At the OFR2 level, GaAlBAs3 (Imm2) (remark: doubtful: it includes the strain energy of another functional's geometry) shows a formation enthalpy of -0.18 eV per atom. According to WC, Zn substituting for In in ScCd3InO6 (R3m) (1 in 4) (remark: doubtful: a missing or small moment may come from starting with too little spin, or none) has a computed widest band gap in the vicinity of the Fermi level of 0.641 eV. At the MS2 level, the (110) surface of CsZnI3 (C2/m) (8.2 Å film) shows a computed bandgap of 3.91 eV. At the r2SCAN+rVV10 level, Ni2SnAs (Pmmn) shows a D(E) averaged from about 0.2 eV below to about 0.2 eV above EF of 0.513 states/eV per atom. According to r2SCAN-L, the point defect Te_Pt^0 (next to 2 Ag and 4 Te) in trigonal Pt2AgTe3 (P-3m1) (36-atom cell, from the pure elements) (remark: doubtful: it includes the strain energy of another functional's geometry) has a formation energy of 1.39 eV. At the vdW-DF2 level, the point defect Ca_Sc (next to 5 Cl and 1 Co) in rhombohedral Sc7CoCl12 (R-3) (1 in 14) shows a net magnetic moment of the simulation cell (spin only) of 0.997 Bohr magnetons and a maximum atom-resolved spin moment of 0.148 Bohr magnetons. According to hybrid DFT (HSE06), the point defect V_Pd^0 in hexagonal BaPd2Al9 (P6/mmm) (24-atom cell, from the pure elements) (remark: doubtful: it includes the strain energy of another functional's geometry) has a formation energy of 2.42 eV. According to DFT (r2SCAN), the point defect Ge_Al (site 3 of 7) in rhombohedral Al7As2Sb5 (R3m) (1 in 21) (remark: doubtful) has a net magnetic moment of the simulation cell (spin only) of 0.333 Bohr magnetons and a maximum atom-resolved spin moment of 0.044 Bohr magnetons. According to HSE12, a nanosheet of monoclinic BiAs3S6 (P2_1/m) (2 layers) has a computed lowest direct bandgap of 1.705 eV. According to WC, the (100) surface of Pd13Si2 (P-1) (9.7 Å film) has a D(E) averaged from about 0.2 eV below to about 0.2 eV above EF of 0.889 states/eV per atom. At the hybrid DFT (HSE06) level, the point defect B_i^0 in hexagonal Y8Ru (P-62m) (27-atom cell, Y-rich) (remark: doubtful: it includes the strain energy of another functional's geometry) shows a formation energy of 0.22 eV. At the rev-vdW-DF2 level, the point defect S_Se^0 in orthorhombic MoSSe (Pmma) (24-atom cell, from the pure elements) shows a formation energy of -0.52 eV. At the DFT (r2SCAN) level, the (11-20) surface of Pb3Se2Te (P-3m1) (6.6 Å film) shows an E_surf of 0.54 J/m^2. According to DFT (r2SCAN), the (100) surface of tetragonal AlSnS2 (I4/mcm) (15.6 Å film) has an E_surf of 0.06 J/m^2. According to DFT (PBEsol), the (110) surface of tetragonal Pt5Au (P4/mmm) (3.9 Å film) (remark: doubtful) has a D(E) averaged from about 0.2 eV below to about 0.2 eV above EF of 1.586 states/eV per atom. At the BEEF-vdW level, the (110) surface of monoclinic Pd2In (C2/m) (7.4 Å film) shows a computed bandgap of 0.00 eV.